Simulation summary

Na3Sc8Zr3S16 [R3m, No. 160], (0001) slab | DFT-PBEsol | specific surface energy: 0.5 J/m^2
α-Bi2O3 [P21/c], (11-1) surface | DFT (r2SCAN) | specific surface energy: 0.3 J/m^2
Ho5Pt4 [Pnma], (021) surface | DFT (r2SCAN) | specific surface energy: 1.2 J/m^2
Na14Tl [P4_2/mnm, No. 136], (110) slab | DFT (r2SCAN) | specific surface energy: 0.2 J/m^2